Calculated properties

| crystal | symmetry | system | theory | remark | result |
|---|---|---|---|---|---|
| IrCuAl2 | Cmme | Zn substituting for Al (14-fold site), 1 in 24 | HSE | doubtful | substitution energy 0.5 eV |
| NiAl6 | R-3 | - | r²SCAN | - | lattice constant a 7.292 Å; lattice constant c 6.715 Å |
| AgCu3 | P4/nmm | (100) surface, 4.1 Å film | GGA-PBEsol | - | density of states within about 0.2 eV of the Fermi level 0.309 states/eV per atom |
| MgGa2Te4(101) surface | I-42m | thickness t = 16.1 Å | r²SCAN | - | ionization energy 5.6 eV |
| Zr2Co6B | Fm-3m | neutral Zr_Co defect, 36-atom simulation cell | r²SCAN | - | largest shift of a host atom 0.228 Å |
| CoAg3Cu2 | P3m1 | - | EAM (force field) | - | volume 15 Å³ per atom |
| TiAgZnIn | P4mm | Sn_In defect, substituted fraction x = 1/8 | GGA-PBEsol | - | density of states within about 0.4 eV of the Fermi level 0.563 states/eV per atom |
| SrTe2 | I4/mcm | (100) surface, 6.9 Å film | WC | doubtful: it includes the strain energy of another functional's geometry | surface energy 0.5 J/m² |
| CaMgSb2 | Pmmn | - | vdW-DF-cx | - | calculated band gap 0.0 eV |
| Y3Sc2InN6(100) surface | C2/m | thickness t = 5.0 Å | GGA-PBEsol | - | work function 3.1 eV |
| Fr2Li2ZnHgSe4 | C222 | - | GGA-PBEsol | - | electron effective mass 0.14 electron masses |
| Hf3RuPd2 | P4/mmm | - | PET-OMat-S (machine-learned potential) | - | elastic constant C44 45.56 GPa; Poisson's ratio (Hill average) 0.374; longitudinal speed of sound in a polycrystal 4.072 km/s; transverse speed of sound in a polycrystal 1.828 km/s; elastic Debye temperature 234.5 K |